DFT results

With vdW-DF-cx, we obtain for InB3N4 (space group P-43m) a Poisson's ratio (Hill) of 0.264, a Vickers hardness H_V from an empirical formula of 22.67 GPa, a polycrystalline P-wave velocity of 9.490 km/s, a v_t (polycrystal) of 5.374 km/s and a θ_D from elastic constants of 885.4 K.
Calculations on A15 Nb3Si with DFT-PBEsol yield a Poisson's ratio (Hill) of 0.298, a polycrystalline P-wave velocity of 6.354 km/s, a v_t (polycrystal) of 3.405 km/s and a θ_D from elastic constants of 447.4 K. In the lab, it shows a Debye temperature of 310 K (A15).